Simulation summary

Crystal & Space group & Theory & Remark & Energy of mixing from Ge5Si2C5 and Ge5Sn2C5 in the Pm structure [meV/atom] \\
\hline
Ge5SnSiC5 & Pm & DFT (PBEsol) & doubtful: the cell and its end members may not have kept one structure & 87.73 \\